{"formula": "tetragonal CaAgCsH4", "sg": "I4mm, no. 107", "xc": "GGA-PBEsol", "harmonic average of the effective mass of holes over crystal directions [m_0]": 0.750}